First-principles data

| formula | case | method | remark | enthalpy at 298 K with respect to the infinitely separated reactants [kJ mol⁻¹] |
|---|---|---|---|---|
| gas-phase NbCl5···SiH(CH3)3 adduct formed prior to ligand exchange to NbHCl4 and SiCl(CH3)3 | 2S+1 = 1 | ωB97M-V//ωB97X-D3(BJ) | not checked against measurements | -42.7 |
| gas-phase encounter complex of C6H5NH2 and Si(OH)(OSiH3)3 leading to H2O and Si(OSiH3)3(NHC6H5) | singlet; second reactant: a molecular model of a lone silanol; surface modeled: silica | r2SCAN-D4//ωB97X-D3(BJ) | not checked against measurements | -28.2 |
| reactant complex of the gas-phase abstraction Ni(dmap)2 + H → Ni(CH3N(CH3)CH2C(CH3)O)(dmap) + H2 | doublet; dmap: 1-dimethylamino-2-propoxide | ωB97M-V//ωB97X-D3(BJ) | not checked against measurements | -84.0 |
| RuHCl(CO)3···BH2Cl product complex formed by gas-phase ligand exchange between RuCl2(CO)3 and BH3 | 2S+1 = 1 | PBE0-D3(BJ)//ωB97X-D3(BJ) | not checked against measurements | -176.5 |
| pre-reaction complex for the gas-phase abstraction reaction ReF6 + H → ReF5 + HF | multiplicity = 3 | PBE0-D3(BJ)//ωB97X-D3(BJ) | not checked against measurements; strong spin-orbit coupling is left out | 0.4 |
| product complex for the gas-phase abstraction reaction MoO2Cl2 + H → MoO2Cl + HCl | spin doublet | ωB97M-V//ωB97X-D3(BJ) | not checked against measurements | -78.3 |
| pre-reaction complex of the gas-phase oxidative addition Mo(CO)5 + HI → MoHI(CO)5 | 2S+1 = 1 | PBE0-D3(BJ)//ωB97X-D3(BJ) | not checked against measurements | -74.6 |
| gas-phase NbI5···BH3 adduct formed prior to ligand exchange to NbHI4 and BH2I | 2S+1 = 1 | r2SCAN-D4//ωB97X-D3(BJ) | not checked against measurements | -36.0 |